Computed values

* Mo8SiGe3 (P422): hybrid DFT (HSE06) lowest optical phonon at the zone centre (negative if imaginary) 100.0 cm⁻¹